Computed values

When Rb8Fe2O7 [P2_1/c] is calculated with DFT-HSE06, the max abs(m) in Fe atomic spheres is 3.74 μB and the max abs(m) in O atomic spheres is 0.19 μB.
When SrHgF6 [R-3m] is calculated with DFT-HSE06, the max abs(m) in Hg atomic spheres is 0.57 μB and the max abs(m) in F atomic spheres is 0.22 μB.
When CoSb2O3Br2 [P-1] is calculated with DFT-HSE06, the max abs(m) in Co atomic spheres is 2.56 μB.
We ran DFT-HSE06 on ZrBr3 (zirconium(III) bromide) [P6_3/mcm] and found that its max abs(m) in Zr atomic spheres is 0.24 μB.
We ran DFT-HSE06 on AgCd3Cl8 [C2/m] and found that its max abs(m) in Ag atomic spheres is 0.42 μB and its max abs(m) in Cl atomic spheres is 0.14 μB.
When CsKCoCl4 [P2_1/m] is calculated with DFT-HSE06, the max abs(m) in Co atomic spheres is 2.57 μB.
We ran DFT-HSE06 on K2VF6 [C2/m] and found that its max abs(m) in V atomic spheres is 0.78 μB.
We ran DFT-HSE06 on MnSiF6 (manganese fluosilicate) [P2_1/c] and found that its max abs(m) in Mn atomic spheres is 4.31 μB.
When Ba3Mn2O8 (barium hypomanganate) [R-3m] is calculated with DFT-HSE06, the max abs(m) in Mn atomic spheres is 1.55 μB.
We ran DFT-HSE06 on TlNiFe2Cl8 [Cm] and found that its max abs(m) in Fe atomic spheres is 3.91 μB, its max abs(m) in Ni atomic spheres is 1.66 μB and its max abs(m) in Cl atomic spheres is 0.17 μB.
We ran DFT-HSE06 on ZnNiMoO(PO4)2 [Pnma] and found that its max abs(m) in Ni atomic spheres is 1.71 μB and its max abs(m) in Mo atomic spheres is 1.01 μB.
We ran DFT-HSE06 on Na4LiCo3O8 [C2/m] and found that its max abs(m) in Co atomic spheres is 0.93 μB.
We ran DFT-HSE06 on Y6PtO12 [R-3] and found that its max abs(m) in Pt atomic spheres is 0.70 μB and its max abs(m) in O atomic spheres is 0.21 μB.
We ran DFT-HSE06 on Tl2Cu(SeO3)2 [C2/m] and found that its max abs(m) in Cu atomic spheres is 0.72 μB.
We ran DFT-HSE06 on La8CoMn7O24 [Pm-3m] and found that its max abs(m) in Mn atomic spheres is 3.48 μB and its max abs(m) in Co atomic spheres is 0.53 μB.
We ran DFT-HSE06 on RhAs2O6 [C2/m] and found that its max abs(m) in Rh atomic spheres is 0.72 μB.
When RbKFeCl4 [P2_1] is calculated with DFT-HSE06, the max abs(m) in Fe atomic spheres is 3.48 μB.
When LuUF6 [Fm-3m] is calculated with DFT-HSE06, the max abs(m) in U atomic spheres is 2.50 μB.
When MnAl2Cl8 [C2/c] is calculated with DFT-HSE06, the max abs(m) in Mn atomic spheres is 4.51 μB.
When Tl3Mn2Br8 [C2/m] is calculated with DFT-HSE06, the max abs(m) in Mn atomic spheres is 4.28 μB.
When La3YFe4O12 [Pm] is calculated with DFT-HSE06, the max abs(m) in Fe atomic spheres is 3.98 μB.
We ran DFT-HSE06 on Lu3Ni5O12 [Ia-3d] and found that its max abs(m) in Ni atomic spheres is 1.96 μB and its max abs(m) in O atomic spheres is 0.18 μB.
When Na3Hg2IrO6 [C2/m] is calculated with DFT-HSE06, the max abs(m) in Ir atomic spheres is 0.93 μB and the max abs(m) in O atomic spheres is 0.10 μB.
When Cs2SrNiF6 [Fm-3m] is calculated with DFT-HSE06, the max abs(m) in Ni atomic spheres is 1.77 μB.
We ran DFT-HSE06 on AcRhSbO6 [P-31c] and found that its max abs(m) in Rh atomic spheres is 0.60 μB.
When Fr2RbRuF6 [Fm-3m] is calculated with DFT-HSE06, the max abs(m) in Ru atomic spheres is 0.66 μB.
We ran DFT-HSE06 on RbNiTc2O8 [C2/m] and found that its max abs(m) in Ni atomic spheres is 1.66 μB and its max abs(m) in Tc atomic spheres is 0.20 μB.
When NiCr3O6 [R3] is calculated with DFT-HSE06, the max abs(m) in Cr atomic spheres is 2.42 μB and the max abs(m) in Ni atomic spheres is 1.68 μB.
When CuNi2Ge4O12 [P-1] is calculated with DFT-HSE06, the max abs(m) in Ni atomic spheres is 1.67 μB, the max abs(m) in O atomic spheres is 0.44 μB and the max abs(m) in Cu atomic spheres is 0.30 μB.
We ran DFT-HSE06 on Li4MnCl6F [I-4m2] and found that its max abs(m) in Mn atomic spheres is 3.77 μB.
When CsFeI4 (caesium tetraiodoferrate(III)) [P2_1/c] is calculated with DFT-HSE06, the max abs(m) in Fe atomic spheres is 3.87 μB and the max abs(m) in I atomic spheres is 0.13 μB.
When Li2AgCrCl6 [R3] is calculated with DFT-HSE06, the max abs(m) in Cr atomic spheres is 2.79 μB.